Calculated properties

## Y3RhGa3Si2 in P-62m
r2SCAN results
density of states at the Fermi level: 0.22 per eV per atom

## Zr6Bi2P in P-62m
r2SCAN results
principal EFG component V$_{zz}$ at the Bi site: 3.46 ×10²¹ V/m²
Bi quadrupolar asymmetry parameter η$_{Q}$: 0.00
magnitude of the Bi quadrupole coupling constant: 35.3 MHz
frequency of the uppermost Bi NQR line: 5.89 MHz
principal EFG component V$_{zz}$ at the P site: -2.02 ×10²¹ V/m²
P quadrupolar asymmetry parameter η$_{Q}$: 0.00

## NaTl3Tc2O8 in C2/m
r2SCAN results
net spin moment: 0.14 Bohr magnetons per atom

## YMg$_{11}$Pd in C2/m
r2SCAN results
Re(ε) at 633 nm: -14
imaginary permittivity ε″ at 633 nm: 20

## La$_{2}$In$_{5}$Bi$_{5}$ in C2/m
r2SCAN+rVV10 results
bare Drude plasma energy: 3.51 eV
smallest principal Drude plasma energy ħω_p: 2.16 eV
energy of the lowest plasmon mode: 11.14 eV
localized surface plasmon resonance quality factor −ε$_{1}$/ε$_{2}$ at 633 nm: 0.30
percentage of solar radiation absorbed by an opaque slab: 32 %
visible light transmittance of a 10 nm film: 18 %

## Ir$_{2}$FeGa in Fm$\bar{3}$m
r2SCAN results
bare Drude plasma energy: 4.42 eV
energy of the lowest plasmon mode: 21.04 eV
percentage of solar radiation absorbed by an opaque slab: 48 %
visible light transmittance of a 10 nm film: 16 %
avg. Im ε$_{inter}$ for λ from 800 to 2500 nm: 15

## calcium manganese phosphide CaMnP₂ in Pnma, No. 62
r2SCAN results
average Ca Bader charge: 1.44 e
average Mn Bader charge: 0.75 e
average P Bader charge: -1.09 e

## TiNi$_{2}$Ir in P4/mmm
r2SCAN results
average Ti Bader charge: 1.54 e
average Ni Bader charge: -0.21 e
average Ir Bader charge: -1.11 e

## Sc$_{2}$CSe in P6$_{3}$/mmc
r2SCAN results
volume-normalized absorption cross section of a small nanosphere in water (400–700 nm): 13 μm²/μm³
volume-normalized absorption cross section of a small nanosphere in water (700–1350 nm): 2.0 μm²/μm³

## HfNb2B6 in P6/mmm
r2SCAN results
(ρλ)_max (worst transport axis): 8.92 ×10⁻¹⁶ Ω m²

## C3H9Cl3N2Si in P21/c
r2SCAN+rVV10 results
N 2p orbital occupancy per atom: 3.3
band center ε_2p − E$_{VBM}$ of occupied N states: -3.70 eV
H 1s orbital occupancy per atom: 0.7
band center ε_1s − E$_{VBM}$ of occupied H states: -4.88 eV
Si 3p orbital occupancy per atom: 1.2
band center ε_3p − E$_{VBM}$ of occupied Si states: -5.12 eV

## HfZr$_{3}$In$_{2}$C$_{2}$ in P3m1
r2SCAN results
L*: 76
CIELAB a*: -3
b* (CIELAB color): 3
C* (CIELAB color): 4

## Ti4CrIr3 in P4/mmm
r2SCAN results
density of states at the Fermi level with spin-orbit coupling: 0.78 per eV per atom
cohesive energy including spin-orbit coupling: 5.86 eV atom⁻¹

## Ce2Ir2Pb in P4/mbm
r2SCAN results
interband imaginary permittivity ε″ at 0.5 eV: 67
interband imaginary permittivity ε″ at 0.75 eV: 44
interband imaginary permittivity ε″ at 1 eV: 35
interband imaginary permittivity ε″ at 1.25 eV: 35
interband imaginary permittivity ε″ at 1.5 eV: 42
interband imaginary permittivity ε″ at 2 eV: 31

## BiIn$_{4}$Te$_{3}$ in I4/mmm
r2SCAN+rVV10 results
reflectance at 450 nm: 62 %
reflectance at 550 nm: 53 %
reflectance at 633 nm: 51 %
reflectance at 650 nm: 51 %

## Ca$_{3}$Ni$_{2}$Sn$_{7}$ in Cmmm
r2SCAN results
density of states at the Fermi level with spin-orbit coupling: 0.46 per eV per atom

## Zr5Nb2 in I4/mmm
r2SCAN results
interband imaginary permittivity ε″ at 0.5 eV: 91
interband imaginary permittivity ε″ at 0.75 eV: 59
interband imaginary permittivity ε″ at 1 eV: 43
interband imaginary permittivity ε″ at 1.25 eV: 28
interband imaginary permittivity ε″ at 1.5 eV: 22
interband imaginary permittivity ε″ at 2 eV: 15

## SrLaPd$_{2}$ in Amm2
r2SCAN results
Re(ε) at 633 nm: 0.21
imaginary permittivity ε″ at 633 nm: 12

## Sc$_{6}$CN$_{2}$S$_{3}$ in C2/m
r2SCAN results
principal EFG component V$_{zz}$ at the C site: 0.18 ×10²¹ V/m²
C quadrupolar asymmetry parameter η$_{Q}$: 0.05
principal EFG component V$_{zz}$ at the N site: 0.03 ×10²¹ V/m²

## FrNi$_{2}$Se$_{3}$ in R$\bar{3}$m
r2SCAN+rVV10 results
average volume per atom: 25.5 Å^3/atom

## Ag2ZnAl3 in P4/mmm
r2SCAN results
Ag 4d orbital occupancy per atom: 9.7
barycentre of the filled part of the Ag 4d band referenced to the Fermi energy: -5.83 eV
Zn 3d orbital occupancy per atom: 9.9
barycentre of the filled part of the Zn 3d band referenced to the Fermi energy: -7.88 eV
Al 3p orbital occupancy per atom: 2.5
barycentre of the filled part of the Al 3p band referenced to the Fermi energy: -4.15 eV

## Ag$_{3}$Sc$_{3}$TiS$_{8}$ in R$\bar{3}$m
r2SCAN results
dE_g/dP: -34.9 meV/GPa
calculated volume deformation potential of the band gap a$_{V}$: 2.34 eV
calculated direct-gap volume deformation potential a$_{V}$: 2.44 eV
K: 67.0 GPa

## C$_{16}$H$_{17}$IN$_{2}$O$_{3}$ in P$\bar{1}$
r2SCAN+rVV10 results
average Bader volume of C: 9.3 Å^3
average Bader volume of H: 6.0 Å^3
average Bader volume of O: 17.6 Å^3
average Bader volume of N: 13.5 Å^3
average Bader volume of I: 46.8 Å^3

## Cs8As2Se in Immm
r2SCAN+rVV10 results
Cs 5p orbital occupancy per atom: 5.9
band center ε_5p − E$_{VBM}$ of occupied Cs states: -10.10 eV
As 4s orbital occupancy per atom: 1.8
band center ε_4s − E$_{VBM}$ of occupied As states: -8.29 eV
As 4p orbital occupancy per atom: 4.8
band center ε_4p − E$_{VBM}$ of occupied As states: -0.35 eV

## double perovskite Sr$_{2}$NdSbO$_{6}$
HSE06 results
remark: 4f levels left out
calculated E$_{g}$^dir: 5.71 eV
calculated SOC-corrected band gap: 5.53 eV
calculated smallest same-k valence-to-conduction gap with SOC: 5.71 eV

## BaCe$_{2}$O$_{4}$ in Pnma
r2SCAN+U results
principal EFG component V$_{zz}$ at the Ba site: -4.53 ×10²¹ V/m²
Ba quadrupolar asymmetry parameter η$_{Q}$: 0.93
magnitude of the Ba quadrupole coupling constant: 25.9 MHz
frequency of the uppermost Ba NQR line: 14.7 MHz

## Fr$_{2}$KGdBr$_{6}$ in Fm$\bar{3}$m
r2SCAN+SOC results
magnetization due to electron spin: 0.20 T

## MoPd$_{9}$Cu$_{2}$ in P4/mmm
r2SCAN results
average volume per atom: 14.4 Å^3/atom

## V6AuGa in Pm-3
r2SCAN results
volume-normalized absorption cross section of a small nanosphere in water (400–700 nm): 11 μm²/μm³
volume-normalized absorption cross section of a small nanosphere in water (700–1350 nm): 3.5 μm²/μm³

## Co$_{2}$MoAl in P4/mmm
r2SCAN results
elastic constant C$_{11}$: 301 GPa
elastic constant C$_{12}$: 45.8 GPa
elastic constant C$_{13}$: 142 GPa
elastic constant C$_{33}$: 295 GPa
elastic constant C$_{44}$: 174 GPa
elastic constant C$_{66}$: 115 GPa

## Sc$_{6}$IrPt$_{5}$ in Cmmm
r2SCAN results
formation energy: -1.26 eV atom⁻¹

## HoRh$_{2}$Si$_{2}$ in I4/mmm
r2SCAN results
shortest Rh–Si distance: 2.38 Å
shortest Ho–Si distance: 3.09 Å